First-principles data

Calculations on the neutral nitrogen self-interstitial in Nowotny–Juza LiZnN (48-atom cell, from the pure elements) with revTPSS (remark: doubtful: it includes the strain energy of another functional's geometry) yield a defect formation energy of 3.06 eV.